Simulation summary

When SrIrO₃ [Imma] is calculated with PBEsol (remark: without LO-TO splitting), the top zone-centre optical mode is 657 cm⁻¹.

When AgAlS₂ (silver aluminum sulfide) [R-3m] (-3.6% uniaxial deformation along [1-100], cell otherwise fixed) is calculated with HLE17, the theoretical energy band gap is 2.21 eV. Experimentally, unstrained AgAlS2 (chalcopyrite, I-42d) has a band gap of 3.13 eV.